First-principles data

When Li2AlBS4 in I-4 (wavelength: 1550) is calculated with at 1550 nm, r2SCAN carried to HSE06's gap by Miller's rule, the largest effective nonlinear optical coefficient d<sub>eff</sub> under phase matching at 1550 nm is 3.79 pm/V, the nonlinear optical figure of merit d²/n³ for phase matching at 1550 nm is 1.605 pm²/V², the powder d<sub>eff</sub> (λ = 1550 nm) is 3.56 pm/V and the largest nonlinear optical coefficient d over all directions at 1550 nm with all waves co-polarised is 4.86 pm/V.
When CaCd<sub>2</sub>As<sub>2</sub> in P-3m1 is calculated with r2SCAN, the high-frequency dielectric constant ε<sub>∞</sub> (r2SCAN) is 11.63.
We ran HSE06 on CsHgTaTe<sub>4</sub> in I-4 and found that its theoretical direct band gap is 2.25 eV.
We ran r2SCAN+U on KNi<sub>2</sub>CoO<sub>6</sub> in C2/m and found that its crystal density is 4.03 g/cm³ and its energy relative to the most stable decomposition products is -39 meV/atom.